According to HSE06 on r2SCAN+rVV10 geometries, brookite TiO2 with 4 Al for Ti and 2 O vacancies in 16 formula units (most stable configuration found, fully relaxed cell) (remark: the same calculation in r2SCAN+rVV10 missed its lab check; these methods wrongly put other TiO2 phases below rutile; the brookite cell's phonons weren't tested) has an energy relative to rutile of -32.0 meV per formula unit.
According to PBE0-D3(BJ)//ωB97X-D3(BJ), the unimolecular decomposition of CH3CHFCH3(g) to CH3CHFCH2(g) and H(g) (parent molecule: 2-fluoropropane) (remark: not checked against measurements) has a D_0 of 4.22 eV.
According to HSE06-D3(BJ)//r2SCAN+rVV10, the etch step (*Ge)SiF3 + *Ge-F → *Ge + *Ge + SiF4(g) (SiF4 leaving, with a neighbour's F; once the site has reacted with 2 F2) on (100)-(2×1) Si0.5Ge0.5 with one F on each dimer atom (four-coordinate silicon site, initial bond distances 1.56, 1.59 and 1.59 Å to fluorine and 2.36 Å to germanium, 1.22 nm² cell) (remark: r2SCAN+rVV10 missed its lab check on barriers; one random arrangement of the alloy) has an activation energy Ea of 0.64 eV and a barrier for the reverse step, starting from the adsorbed products of 1.36 eV.
According to HSE06, F-decorated O vacancy near the interface of amorphous SiO2 on amorphous InGaZnO4 (interface model 2) (3.2 Å into the a-InGaZnO4 from interface 1) (remark: one site in one model) has a total spin magnetization in charge state +1 of 0.00 μB, a closest-neighbor bond length of the F atom, to Ga, charge state +1 of 1.847 Å and an intrinsic atomic orbital charge, F atom, q = +1 of -0.55 e.
According to optB86b-vdW, a 5-layer stack of WSe2 in AbA BcB CbC AcA CbC stacking (atomic planes listed from the bottom, A/B/C for anions and a/b/c for cations) (remark: not checked against measurements) has a calculated Eg of 1.1 eV.
According to r²SCAN, a Ga atom (neighbours O at 1.85, 1.86, 1.88 and 1.90 Å; nearest metal Zn at 2.83 Å; 4.6 Å from the defect) at an O vacancy (charge +1; the missing O was bonded to 1 In and 2 Ga; nearest metals In at 2.1 Å, Ga at 2.1 Å, Ga at 2.8 Å, Ga at 3.2 Å and Ga at 3.3 Å) in a-InGaZnO (In:Ga:Zn = 1:3:2) (remark: not checked against measurements; a learned potential made the glass; it may ionize in a larger cell; this method's Ga and In couplings were 30 to 70% too small in two measured radicals; the isotropic part lacks core polarization; this form is never the stable one in HSE06) has an isotropic hyperfine parameter for ⁶⁹Ga of 172 MHz, a principal value of A(⁶⁹Ga) with the smallest magnitude of 167 MHz, a principal ⁶⁹Ga hyperfine coupling constant of intermediate magnitude of 168 MHz and a largest-magnitude principal component of the gallium-69 hyperfine interaction of 181 MHz.
According to r2SCAN+rVV10, the reaction Si-Si + H2 → Si-H + H-Si of one molecule with one Si-Si bond in hydrogenated amorphous silicon carbide (SiC:H) with 42% H (modelled as Si40C44H60) (at one 2.4 Å bond picked for a low transition state, with the attacked Si bonded to 3 C and 1 Si, and the leaving Si to 3 C and 1 Si at angles of 96°, 101° and 118° to the bond, with the molecule beside it, before it reacts) (remark: the glass is a bond-switching model) has a Bader effective charge of the Si being attacked of 2.07 e, a QTAIM charge of the leaving Si atom of 2.01 e, a net Bader charge on the reacting molecule's attacking H of 0.00 e and an atoms-in-molecules (AIM) net charge of the transferred hydrogen of 0.00 e.
At the rev-vdW-DF2//r2SCAN+rVV10 level, the reaction Ge2H6(g) → GeH3* + GeH3* (dissociative adsorption; the two halves go to facing atoms of two dimer rows) at whichever two nearby dimer atoms give the lowest path (bare Si and bare Si) on clean Si(001)-2×1 treated in a periodic cell of four dimers (in-plane supercell area 1.18 nm²) (remark: r2SCAN+rVV10 missed its lab check on barriers; a spin crossing wasn't calculated; a state with two lone dangling bonds may have a lower, spin-polarized form; its electronic state is in doubt) shows a ΔE‡_rev of 1.74 eV.